First-principles data

O vacancy with extra SH, near the a-Al2O3/a-InGaZnO4 interface, 0.2 Å from interface 1 on the amorphous InGaZnO4 side | HSE06 (remark: one site in one model; a metastable level; the glass itself may hold the carrier; the passivant doesn't stay bonded at the defect; an unsure charge correction; its depth differs with its charge; this method missed its lab check) | (+5/+4) charge transition level above the VBM of amorphous InGaZnO4 2.47 eV
an O vacancy with 2 Al in place of 2 Hf beside it near the interface of amorphous HfO2 on amorphous InGaZnO4, 0.0 Å into the amorphous HfO2 from interface 1 | TASK (remark: one site in one model; a metastable level in HSE06; the glass itself may hold the carrier; the defect moves or rebonds away from this site; involves a charge at which the stack's own anions bond to each other; an unsure charge correction; the same calculation in HSE06 missed its lab check) | (+2/+1) charge transition level above the VBM of amorphous InGaZnO4 0.44 eV
N substituting for O near the a-SiO2/a-InGaZnO4 interface, a-SiO2 side, 0.3 Å from interface 1, local coordination 1 In + 1 Si + 1 Zn | TASK (remark: one site in one model; a metastable level in HSE06; a nearby site is lower; a lower state of another sort isn't counted; includes a wider rearrangement of the stack; not converged with the cell's size; an unsure charge correction; its depth differs with its charge; the same calculation in HSE06 missed its lab check) | (+5/+4) charge transition level above the VBM of amorphous InGaZnO4 1.46 eV | (+4/+3) charge transition level above the VBM of amorphous InGaZnO4 0.44 eV